Calculated properties

formula  symmetry  system  functional  remark  result
rhombohedral PZT 50/50  R3m  Zr-site Hf, at the chemical-potential limit giving the lowest formation energy, Δμ(Hf) = -9.21 eV, Δμ(Zr) = -9.04 eV (elemental references)  r²SCAN with HSE06 band edges  not checked against measurements  E_f(q = +3, E_F = E_VBM) -0.15 eV; E_f(q = +2, E_F = E_VBM) -0.16 eV; E_f(q = 0, E_F = E_VBM) -0.05 eV; defect formation energy with E_F halfway between the VBM and CBM -0.05 eV
Si(100)-(2×1):Cl (one Cl on each dimer atom) with 6.8 Cl per nm² replaced by F  -  removal of one surface atom as SiF2(g), simulation cell with a 1.18 nm² cross-section parallel to the surface  HSE06//r²SCAN+rVV10  not checked against measurements; an upper bound  removal energy at the easiest site found, with any ligands taken from the surface 4.66 eV